{"compound": "Al6P5As", "space_group": "P3m1", "method": "GFN1-xTB (tight binding)", "cell volume per atom [A^3/atom]": 21}
{"compound": "In₂GaSe₂S", "system": "sheet", "method": "PW91", "electron affinity χ [eV]": 4.4}
{"compound": "Li2TaNbO6", "space_group": "R3", "method": "CHGNet 0.3.0 (machine-learned potential)", "cell volume per atom [A^3/atom]": 11}
{"compound": "PtPdSi2", "space_group": "P21/m", "method": "SCAN", "mean density of states in a window of roughly ±0.2 eV centred on E_F [states/eV per atom]": 0.234}
{"compound": "Li6PBi", "space_group": "P-6m2", "system": "+0.75% biaxial strain in the (0001) plane", "method": "DFT (PBEsol)", "strain energy per atom [meV/atom]": 0.588, "average in-plane normal stress (+ tensile, − compressive) [GPa]": 0.696}
{"compound": "anhydrite (CaSO4)", "space_group": "Cmcm", "method": "r2SCAN+rVV10", "remark": "doubtful", "hole eff. mass (directional harmonic avg.) [m0]": 3.533}
{"compound": "Sn₄S₅Se₃", "system": "sheet, uniaxially strained in-plane by +0.5%, normal to a shortest lattice vector", "method": "DFT-LDA", "remark": "doubtful", "valence band maximum below the vacuum level [eV]": 6.3}
{"compound": "SiGe", "space_group": "P3m1", "method": "SevenNet-0 (machine-learned potential)", "G_VRH [GPa]": 31.46, "VRH-averaged elastic modulus E [GPa]": 82.21, "elastic tensor component C11 [GPa]": 111.2, "elastic tensor component C12 [GPa]": 49.54, "elastic tensor component C13 [GPa]": 46.26, "elastic tensor component C33 [GPa]": 131.6}